Y2Sc3InN6 (space group No. 12) | r²SCAN | incompressibility: 189 GPa